DFT results

r2SCAN on HSE06 geometries predicts that La on Hf's site in HfO2 (space group Pca21) (charge +1, spin 1, about C1 symmetry, nucleus: O with 1 O at 2.08 Å, 2 Hf at 2.10 to 2.11 Å and 1 La at 2.31 Å, 5.23 Å from the atom with the most spin) (remark: a lower, rearranged state exists; the defect's images may have set the spin's place; the electron may be partly the host's own; in a test radical the isotropic part was over 25% off the all-electron value) has an isotropic ¹⁷O hyperfine coupling a of -40.2 MHz and an axial ¹⁷O hyperfine coupling b (A∥ = a + 2b) of -40.8 MHz.